Calculated properties

Cu3Ni(OH)6Cl2 (R-3m) by HSE06 → sizes of the largest moments within atomic spheres (Ni) 1.72 μB, sizes of the largest moments within atomic spheres (Cu) 0.77 μB